r2SCAN-D4/SMD//B3LYP-D4 gives the aqueous reaction SiH3F + H2O → HF + SiH3(OH) (undissociated molecules at 1 mol/L in pure water, no explicit solvent) (remark: checked against only a few measurements; the continuum hydrates HF too weakly) a free-energy change ΔG from reactants to products at 25 °C of 33.2 kJ mol⁻¹.
r2SCAN+rVV10 predicts that the reaction O-[C3H7Cl2Si]* + MoCl5 → O-MoCl4* + [C3H7Cl2Si]Cl at a full inhibitor layer of trichloro(propyl)silane (bound by Si(nPr)Cl3 + H* → SiC3H7Cl2* + HCl; 2.7 per nm²), less one molecule per cell, on a-Al2O3 slab with 7.2 surface OH per nm² (supercell area of 1.11 nm²) (remark: not checked against measurements; one patch of a glass that a learned potential made; the slab has a lower form) has a reaction energy with the products still adsorbed, referenced to the separated reactants of -0.59 eV and a ΔE_rxn (separated reactants → separated products) of -0.27 eV.
PBE0-D3(BJ) gives gaseous Al(iPr-amd)(C2H5)2 (iPr-amd: N,N'-diisopropylacetamidinate) a distance from the Al center to the coordinated C atom of 1.972 Å, a distance from the Al center to the coordinated N atom of 1.941 Å, an intrinsic atomic orbital charge of the central Al atom of 1.09 e and a Bader charge on the central Al of 2.37 e.
HSE06 ΔSCF on r2SCAN geometries gives an O atom (neighbours Zn at 1.85 Å (which has 3 O), Zn at 1.97 Å (5 O), In at 2.08 Å (4 O); 2.81 Å from the defect) at an O vacancy holding one H (charge +1; as H on metal; the missing O was bonded to 1 In, 1 Ga and 2 Zn; nearest metals Ga at 1.9 Å, Zn at 2.0 Å, Zn at 2.4 Å, In at 2.8 Å and Zn at 3.6 Å) in amorphous In-Ga-Zn-O (In:Ga:Zn = 1:3:6) (remark: not checked against measurements; a learned potential made the glass; without the cell's charged background, about 0.2 eV higher per unit of positive charge) an oxygen 1s core-level binding energy minus its mean value in the film without defects of -0.43 eV.
rev-vdW-DF2 gives COS on 1 ML fcc-site H preadsorbed on Ru(0001) (coverage 0.99 per nm², reacted: CHSO (with H from the surface, on Ru)) (remark: not checked against measurements; other products may be lower) a reactive adsorption energy from the gas (negative if exothermic) of -0.72 eV.
PBEsol on r2SCAN geometries gives the coherent twin boundary on (111) in BN in F-43m (rotation twin) (remark: not checked against measurements) a planar fault energy of 77.2 mJ/m².
r2SCAN+rVV10//rev-vdW-DF2 predicts that Al/Ni-terminated NiAl(110) with adsorbed CH3CCC(CH3)O (remark: the same calculation in rev-vdW-DF2 missed its lab check) has a surface binding energy of the adsorbate, Eb (negative if bound) of -2.99 eV and a formation energy relative to CH4(g), H2O(g) and H2(g) of 5.31 eV.
r2SCAN gives Ir in Fm-3m (under (111)[-1-12] shear, all other stress components relaxed) a relative volume change at 1.4% shear strain of 0.0 %, a relative volume change at 3.5% shear strain of 0.1 %, a relative volume change at 7% shear strain of 0.3 %, a relative volume change at 10.5% shear strain of 0.7 % and a relative volume change at 14% shear strain of 1.3 %.
HSE06 predicts that wurtzite AlN doped with In (8.33% of all cation sites), with the dopants restricted to alternating c-planes (no applied stress or strain, Al44In4N48 cell, mono-domain) (remark: the same calculation in r2SCAN+rVV10 missed its lab check) has a d33 of 5.1 pm/V, a d31 of -2.2 pm/V, a d15 of -3.0 pm/V and an effective piezoelectric coefficient d33,f of a clamped film along c of 3.85 pm/V.
r2SCAN predicts that S-for-Co substitution at the B20 CoSi(001)//O-terminated α-quartz SiO2(0001) coincidence interface (1 solute per 1.54 nm², 8:7 surface unit cell match, twist angle 0°, SiO2 strain 2.9% and 1.8%) (remark: not checked against measurements; an idealized interface, with no sites tried inside the SiO2; the partner has distorted; the host has moments that may be an artifact; the interface was relaxed in a higher electronic state; a lower, rearranged form isn't counted; the conductor would break within itself first; the fracture surfaces are metastable; the bare oxygen-rich face may have a lower form) has a surface segregation energy of a substitutional solute from bulk CoSi onto the CoSi fracture surface (< 0 when bound) of -7.40 eV.
ωB97M-V//ωB97X-D3(BJ) predicts that the gas-phase dissociative ionization e⁻ + ZrMeF3 → ZrMeF2 + F⁺ + 2 e⁻ (remark: not checked against measurements) has a thermochemical threshold at 0 K of 24.29 eV.
r2SCAN on r2SCAN+rVV10 geometries gives a head-to-tail 90° (101) domain wall in tetragonal PbTiO3 containing a substitutional K_Pb defect (q = -1, defect at (x, y, z) = (0, 0, 0) in the nonpolar parent cell, 1 defect/89 Å² of DW) (remark: not checked against measurements; the periodic cell distorts the wall's potential step; uncorrected for its images' field, which can attract the wall) a defect-to-DW binding energy (positive means attraction) of 0.084 eV and an abs(E_domain 1 − E_domain 2) of the defect of 0.001 eV.
ωB97M(2) with measured sublimation enthalpies and rev-vdW-DF2's formation energy of the solid gives the reaction 3 Al(CH3)3(g) + 1/2 [ScBr3]2(g) → Al3Sc(s) + 3 C2H6(g) + 3 CH3Br(g) (remark: the same calculation in ωB97M-V missed its lab check) an enthalpy of reaction at 298 K of 2.66 eV.
r2SCAN+rVV10 gives a free-standing slab model of the (011) surface of polar orthorhombic Pmn2_1 HfO2 containing 5 cation layers (indexed on a 3.4 × 5.1 × 3.8 Å cell, with 2 H2O taken up on each face per 43 Å² cell, faces named by its polarization as cut) (remark: not checked against measurements; the film left that phase as it relaxed, and what it became depends on the search) a half the slab's total excess 2D stress along the 6.81 Å lattice vector (tensile positive) of 4.73 N/m, an excess stress per surface transverse to the 6.81 Å cell edge (positive values tensile) of -2.27 N/m and an excess shear stress per face along the 6.81 Å cell edge (absolute value) of 1.30 N/m.
LAK on r2SCAN geometries gives an In atom (bonded to 5 O; 3.08 Å from the defect) at interstitial H (charge -1; as H on metal; nearest metals Ga at 1.7 Å, In at 1.9 Å, Zn at 2.7 Å, In at 3.1 Å and Zn at 3.2 Å) in amorphous In-Ga-Zn-O (In:Ga:Zn = 1:1:2) (remark: such values missed their lab check, which had only other elements; a learned potential made the glass; usually not the lowest form at this charge) a ¹¹⁵In quadrupolar coupling constant C_Q of -188 MHz.
rev-vdW-DF2 predicts that an ordered monolayer of the carboxylic acid C9H18O2 (R-COOH → RCOO* + ½ H2, R = octyl) on clean W(110) (grafting density 3.54 molecules/nm², 1 per simulation cell) (remark: not checked against measurements; a carboxylate has bent over, and binds through its carbon too) has an average reaction energy per adsorbate (uncoated surface and gas as reference, negative = favourable) of -2.88 eV and a SAM formation energy per area vs the unfunctionalized surface and gas-phase precursor (favorable when negative) of -10.2 eV/nm².
LAK on r2SCAN geometries gives an In atom (with a share of the trapped electrons; neighbours O at 2.10, 2.10, 2.11 and 2.11 Å; nearest metal Zn at 2.95 Å; 2.48 Å from the defect) at an O vacancy (charge 0; the missing O was bonded to 2 In and 2 Zn; nearest metals In at 1.7 Å, Zn at 2.3 Å, In at 2.5 Å, Zn at 2.6 Å and Zn at 3.1 Å) in amorphous In-Zn-O with In:Zn = 1:3 (remark: such values missed their lab check, which had only other elements; a learned potential made the glass; it may ionize in a larger cell; includes a lasting rearrangement of the glass) a ¹¹⁵In quadrupolar coupling constant C_Q of 153 MHz and a ηQ of 0.84.
DD-PBE0 on HSE06 geometries gives O_C in 3C-SiC in F-43m (3C polytype, charge +1, spin 1/2, about Td symmetry, nucleus: O with 4 Si at 1.99 to 2.02 Å, part of the defect, 1.99 Å from the atom with the most spin) (remark: the cell is far too small for this state) an isotropic ¹⁷O hyperfine constant A_iso of -114 MHz, a uniaxial hyperfine constant b of the oxygen-17 nucleus (A∥ = a + 2b) of 0.00 MHz, a ¹⁷O quadrupolar coupling constant CQ of 0.00 MHz and a local spin population from Voronoi analysis of 0.020 electrons.
r2SCAN+rVV10//rev-vdW-DF2 gives CCHCHCHCCHO adsorbed on the Mo(111) surface (remark: the same calculation in rev-vdW-DF2 missed its lab check) a formation energy relative to CH4(g), H2O(g) and H2(g) of 5.20 eV.
HSE06 predicts that an Er-on-Sn substitution in rutile tin dioxide in P42/mnm, no. 136 (remark: a lower state may be missing; a further charge may be stable; not checked against measurements) has a lowest stable charge state of -1 e.
r2SCAN ΔSCF on r2SCAN+rVV10 geometries gives an Os atom (bonded to 4 O) of gaseous osmium tetroxide (OsO4) (one molecule in free space) (remark: its lab check passed, but lacked some of these elements; functionals disagree widely; less sure for a transition metal in a compound) a core-level Os 4f7/2 binding-energy shift (relative to Os bonded to 10 C in gaseous OsCp2) of 9.17 eV, an initial-state part of the Os 4f7/2 shift (relative to Os bonded to 10 C in gaseous OsCp2) of 7.85 eV and a final-state (screening) part of the Os 4f7/2 shift (relative to Os bonded to 10 C in gaseous OsCp2) of 1.32 eV.
LAK + Boltzmann transport with a constant mean free path predicts that SrCu2Ga in R-3m (cell and coordinates from the r²SCAN meta-GGA) (remark: not checked against measurements) has an orbital magnetoresistance with the field perpendicular to the current (three-axis average, field × mean free path = 100 T nm) of 1.3 %, an orbital magnetoresistance with the field perpendicular to the current (three-axis average, field × mean free path = 1000 T nm) of 34 %, an orbital Δρ∥/ρ0 averaged over three axes at Bℓ = 100 T·nm of 0.93 % and an orbital Δρ∥/ρ0 averaged over three axes at Bℓ = 1000 T·nm of 17 %.
PBEsol gives substitutional Mn on the Si site at the Si-terminated CoSi2(111)/β-Si3N4(0001) coincidence interface (1 solute per 0.49 nm², 4:1 surface unit cell match, twist angle 0°, Si3N4 strain -1.2% and -1.2%) (remark: not checked against measurements; an idealized interface, with no sites tried inside the Si3N4) a segregation energy at the most stable site, relative to a substitutional site in bulk CoSi2 (negative = favorable segregation) of -0.23 eV.
r2SCAN-D4//ωB97X-D3(BJ) gives the reaction ScCl3(AsH3)(g) + e⁻ → ScCl2(AsH3)(g) + Cl⁻(g) (remark: not checked against measurements) a thermochemical threshold at 0 K of 1.75 eV.